Crystal	Symmetry	System	Theory	Remark	Result
non-crystalline Ga-Zn oxide of metal composition Ga:Zn = 1:1	-	Ga atom (bonded to 5 O; 3.95 Å from the defect) at an O vacancy holding one H (charge +1; as H on metal; the missing O was bonded to 1 Ga and 3 Zn; nearest metals Zn at 1.9 Å, Zn at 1.9 Å, Ga at 2.0 Å, Zn at 2.4 Å and Zn at 3.7 Å)	r²SCAN	such values missed their lab check; a learned potential made the glass	quadrupole interaction constant C_Q of the ⁷¹Ga nucleus 20.7 MHz; asymmetry ηQ of the quadrupole coupling tensor 0.82
niobium at the coincidence-lattice interface of rhodium (111) with the oxygen-terminated (0001) face of α-quartz SiO₂	-	substituting for Rh 0.3 Å from the interface plane, one solute atom per 0.81 nm², matched at 13:4 surface cells, rotated by 13.9°, SiO₂ strained by -1.5% and -1.5%	r²SCAN	not checked against measurements; an idealized interface, with no sites tried inside the SiO2; may depend strongly on the coverage	segregation energy relative to a substitutional site in bulk Rh (negative = favorable segregation) -1.26 eV
zb-GaN:Sr,Si with Sr on 8.33% and Si on 8.33% of cation sites	-	fully relaxed, single Ga₄₀Sr₄Si₄N₄₈ SQS	r2SCAN+rVV10	not checked against measurements	relative energy (wurtzite phase = 0) -4.3 meV per formula unit
titanium disilicide	#63	C49 structure, axes a < c < b, shear on (010) along [100], all other stresses relaxed	r²SCAN	-	linear-elastic shear modulus 120 GPa
gaseous PH2Br	-	name: bromophosphine	G0W0@ωB97X-D3(BJ)//ωB97X-D3(BJ)	-	IE of occupied level 1, numbered from the top with degenerate levels merged 10.0 eV; IE of occupied level 2, numbered from the top with degenerate levels merged 10.9 eV; IE of occupied level 3, numbered from the top with degenerate levels merged 12.0 eV; IE of occupied level 4, numbered from the top with degenerate levels merged 13.6 eV; IE of occupied level 5, numbered from the top with degenerate levels merged 14.5 eV
InP	F-43m	Ge on In's site at the P core of the 90° Shockley partial, Burgers vector 1/6⟨112⟩, line along ⟨110⟩, glide plane (111), core structure: glide set, with the double-period reconstruction, one defect per 16.7 Å of line	dielectric-dependent r2SCAN hybrid on r2SCAN geometries	the same calculation in r2SCAN missed its lab check in Si; includes the potential of a charged line, which depends on the cell	binding energy to the dislocation in charge state +1 (positive = attractive) 0.18 eV
SiH₃Cl* → SiH₂Cl* + H* elementary reaction on Si-terminated MnP-type RhSi ((011) facet, axes b < a < c) with an Cl precoverage of 8.8 per nm²	-	in-plane cell area 1.58 nm²	RPBE//rev-vdW-DF2	not checked against measurements; the layer rearranges into a higher form than its reference, and a lower one may exist; an adsorbed state may be short-lived	ΔE_rxn (species adsorbed separately) 0.40 eV
amorphous SiO₂ with 4.1 F atoms/nm²	-	C atom (bonded to 3 C and Hf; one of 2 alike) of intact adsorbed Hf(MeCp)2Me(OMe), 0.69 nm⁻² coverage	HSE06 ΔSCF on r2SCAN+rVV10 geometries	not checked against measurements; one small patch, and a learned potential made the glass; the surface is metastable, as it has a lower form; partly dissociated, with a bond stretched by over 18%	core-level C 1s binding-energy shift (relative to C bonded to 3 C and Hf in gaseous Hf(MeCp)2Me(OMe)) 0.55 eV